Simulation summary

With r2SCAN, we obtain for the scandium molybdenum silicide Sc3Mo2Si3 in P63/mcm a ρλ along the worst axis of 40.0 ×10⁻¹⁶ Ω m².